formula; space group; functional; remark; E_form [eV atom⁻¹]
molybdenum tin carbide (Mo2Sn2C); P63/mmc, #194; DFT-PBEsol; -; -0.03
W3OsS4; P-1; GAM; doubtful: it includes the strain energy of another functional's geometry; 0.26
Mg2Cd3S4Se; Imm2, #44; DFT-HSE06; -; -1.05
BaRhSO6; P312, #149; optPBE-vdW; -; -1.52
Al2Zr2Se3S3; Pm, #6; DFT-r2SCAN; -; -1.24
titanium platinum germanide (TiPtGe); P4/nmm, #129; DFT-HSE06; doubtful: it includes the strain energy of another functional's geometry; -0.66
Mg-Zr-Co compound MgZrCo2; Fm-3m, #225; DFT-PBEsol; -; -0.19
NiAs-type IrSn; P63/mmc; DFT-HSE06; -; -0.35